Computed values

| crystal | symmetry | system | theory | remark | result |
|---|---|---|---|---|---|
| pristine Cu(111) | - | reaction tBuCOOH → O2CtBu* + H* (by O-H scission; tBuCOOH = pivalic acid), 0.88 nm² cell | optB88-vdW//r2SCAN+rVV10 | not checked against measurements | energy change of reaction from isolated reactants to adsorbed products -0.96 eV |
| O-site vacancy in an amorphous InGaZnO4 model cooled at 270 K/ps | - | 168-atom sample no. 1 | DD-PBE0 + transition-state theory with r2SCAN prefactors | a learned potential made the glass; not checked against measurements; the highest saddle's energy is only estimated; corrected for the glass's own relaxation | activation energy of the defect's diffusivity at charge +2, 100 to 400 °C 1.71 eV; log₁₀(D₀ / cm² s⁻¹) for charge state +2, 100–400 °C -0.1 |
| CNH(ads) → NH(ads) + C(ads) on Si-terminated NiSi2(111) | - | - | harmonic transition-state theory on RPBE//rev-vdW-DF2 | the surface itself rearranges; a lower minimum than the products' lies just after the saddle | log10 of the reverse rate constant in s⁻¹ at 300 °C, per site at unit coverages 6.0 |
| gaseous tetrakis(dimethylamido)tin (Sn(NMe2)4) | - | Sn atom (bonded to 4 N), isolated molecule | HSE06 ΔSCF on r2SCAN+rVV10 geometries | - | core-level Sn 3d5/2 binding-energy shift (relative to Sn bonded to 4 C in gaseous SnMe4) 0.30 eV |
| amorphous MoO3 with 4.1 OH per nm² (a model of molybdenum's native oxide) | - | ethanol adsorbed, 1.46 nm² cell | rev-vdW-DF2//r2SCAN+rVV10 | not checked against measurements; one patch of a glass that a learned potential made | non-dissociative adsorption energy (negative if bound) -1.10 eV |
| Nd-doped tetragonal (P42/nmc) HfO2 with Nd on 6.25% of cation sites and compensating vacancies on 1.56% of O sites | - | clamped to the polar phase's (001) plane at -2% biaxial strain, in its own lowest orientation, one quasi-random Hf30Nd2O63 cell | r2SCAN meta-GGA | not checked against measurements; the tetragonal cell is distorted, and is tetragonal only on average | direction-averaged optical permittivity 4.71 |
| monoclinic HfO2 | P21/c | Sc on Hf's site next to interstitial H, net spin 1 μB at charge -1 and 0 μB at charge -2 | r2SCAN + one-dimensional multiphonon theory with HSE06 coupling | one charge is never the lowest (negative U); the pair isn't bound at some charges; one vibration describes it poorly; such values missed their lab check badly, and real capture can be far faster | σn (direct multiphonon, 300 K, q = -1) 7.4e-20 cm² |
| the reaction Al(CH3)2* + RhCl3* → Al(CH3)2Cl* + RhCl2* on Rh(111) | - | - | harmonic transition-state theory on RPBE//rev-vdW-DF2 | close to its periodic image, so may depend on the cell's size; only an estimate, as no saddle converged | log10 of the forward reaction rate per site in s⁻¹ at unit coverages and 200 °C 8.8; log10 of the forward reaction rate per site in s⁻¹ at unit coverages and 300 °C 9.3; log10 of the forward reaction rate per site in s⁻¹ at unit coverages and 400 °C 9.7; log10 of the reverse rate constant in s⁻¹ at 300 °C, per site at unit coverages 10.0 |
| diamond-cubic germanium | Fd-3m | Vac_Ge–F_i, at the measured lattice, charge +1, atom: Ge with 1 F at 1.84 Å and 3 Ge at 2.42 to 2.46 Å, 1.8 Å from the defect | HSE06 ΔSCF on r2SCAN geometries | such values missed their lab check; one k-point can split like atoms by about 0.3 eV | change in germanium 2p binding energy from its perfect-crystal value 0.83 eV |
| added oxygen atom in amorphous Ta2N | - | in one cell, at the most stable site, with nearby atoms Ta 1.99, Ta 2.14, Ta 2.36 Å away | r2SCAN meta-GGA | a most stable site has a host atom moved to another place, and a lower one may have been missed; a learned potential made the glass | q_Bader(O) -1.27 e; estimated oxygen partial volume v_O 9.1 Å3; largest displacement of any host atom (here N) 2.51 Å |
| (0001) Al0.25Ga0.75N capped with Al2O3 | - | Ga atom (bonded to 2 N at 2.00 to 2.01 Å and 1 Al at 2.77 Å; 2.3 Å from the defect's centre; 0.5 Å into the Al0.25Ga0.75N from the interface at the Ga face (0001) of Al0.25Ga0.75N) at an N vacancy (charge +1; 1.5 Å into the Al0.25Ga0.75N from the interface at the Ga face (0001) of Al0.25Ga0.75N) in a stack | r2SCAN ΔSCF on HSE06 geometries | atoms' shifts narrowly missed their lab check; one small model of the interface; the glass has partly ordered; includes a wider rearrangement of the stack; atoms move off their sites | ΔEB(Ga 2p) relative to the same atom in the defect-free system -0.27 eV |
| polar orthorhombic (Pca21) HfO2 with Ba on 3.12% of the cation sites and compensating vacancies on 1.56% of the O sites | - | (001) film at -3% biaxial strain, one quasi-random Hf31BaO63 cell, lowest unconstrained path found for polarization reversal in 32 formula units | DFT-LDA | not checked against measurements; the path passes a structure below both polar states | ferroelectric switching energy barrier 32.5 meV per formula unit |
| acetylacetone (enol) adsorbed on Si(111), with one CH3 on each top Si atom | - | coverage 0.87 per nm², intact | HSE06-D3//r2SCAN+rVV10 | not checked against measurements | ΔE_ads (negative means binding) -0.41 eV |
| Al in place of Hf at the 180° domain wall on (100) in polar orthorhombic (Pca21) HfO2 | - | with the tetragonal pattern kept and the polar layers in register, charge -1, defect at (0.5, 0, 0.5) of the non-polar parent's cell, one defect per 51 Å² of wall, wall moving with oxygen staying in its cation tetrahedron | r2SCAN+rVV10 | not checked against measurements; depends on the cell's width | energy barrier for moving the defect-free domain wall over the same wall area 0.308 eV |
| Σ9 (111)/(-1-15)[1-10] asymmetric tilt grain boundary in rock-salt TiC | - | - | r2SCAN meta-GGA | not checked against measurements | grain-boundary energy γGB 2.197 J/m²; interfacial excess volume per unit area 0.18 Å |
| amorphous Si42C10O64 cell representing H-free SiOC with 9 at.% C | - | one H2O molecule, at one cell's bottleneck, centred 2.4 Å from the nearest atom of the undisturbed glass, closest contact H to O 1.98 Å | PBE0-D3(BJ) on r2SCAN+rVV10 geometries | not checked against measurements; the glass is a bond-switching model; for the intact gas, which may also react with the glass; the gas only turns or shifts at the saddle; the top is approximate, as no saddle converged | permeation barrier (highest point on the lowest-barrier path through the glass, relative to the free gas) -0.06 eV; migration energy Em (deepest site to the peak of the lowest-barrier path across the glass) 0.67 eV |